Simulation summary

Within r2SCAN, Sn<sub>2</sub>ZnRh<sub>2</sub> in P4/mbm is found to have a L* of 76, a CIELAB a* of 1, a colour coordinate b* of 11 and a C* (CIELAB color) of 11. RhRu<sub>2</sub>V<sub>3</sub> in P4/mmm was studied in r2SCAN, where its L* equals 80, its CIELAB a* equals 4, its colour coordinate b* equals -1 and its C* (CIELAB color) equals 4. Within r2SCAN, Au<sub>3</sub>MgBa<sub>2</sub>Ge<sub>4</sub> in P-4m2 is found to have a L* of 72, a CIELAB a* of 3, a colour coordinate b* of 0.00 and a C* (CIELAB color) of 3. Sc2PdZn16 in R3m was studied in r2SCAN, where its L* equals 78, its CIELAB a* equals 2, its colour coordinate b* equals -2 and its C* (CIELAB color) equals 3. Within r2SCAN, VCrNiPt in Pmmm is found to have a L* of 82, a CIELAB a* of 0.00, a colour coordinate b* of -1 and a C* (CIELAB color) of 1. Within r2SCAN, BiSnHf<sub>6</sub> in Pm-3 is found to have a L* of 76, a CIELAB a* of 2, a colour coordinate b* of 0.00 and a C* (CIELAB color) of 2. PtNi<sub>2</sub>Fe<sub>5</sub> in I4/mmm was studied in r2SCAN, where its L* equals 82, its CIELAB a* equals -1, its colour coordinate b* equals 4 and its C* (CIELAB color) equals 4. Within r2SCAN, YPdSi in Pmmn is found to have a L* of 73, a CIELAB a* of 0.00, a colour coordinate b* of -1 and a C* (CIELAB color) of 1. Within r2SCAN, AlIr<sub>4</sub>La<sub>2</sub>Ge<sub>3</sub> in P-4m2 is found to have a L* of 74, a CIELAB a* of -2, a colour coordinate b* of 2 and a C* (CIELAB color) of 3. AlBa in R-3m was studied in r2SCAN+rVV10, where its L* equals 73, its CIELAB a* equals -3, its colour coordinate b* equals 5 and its C* (CIELAB color) equals 5. Ga<sub>2</sub>AuHf<sub>2</sub> in P4/mbm was studied in r2SCAN, where its L* equals 75, its CIELAB a* equals 1, its colour coordinate b* equals 2 and its C* (CIELAB color) equals 2. Al<sub>2</sub>Ca<sub>3</sub>Ge<sub>2</sub> in C2/m was studied in r2SCAN, where its L* equals 72, its CIELAB a* equals 2, its colour coordinate b* equals -2 and its C* (CIELAB color) equals 3.